Computed values

ZnNaP (F4̄3m, #216)
functional: hybrid DFT (HSE06)
calculated lowest direct bandgap: 1.56 eV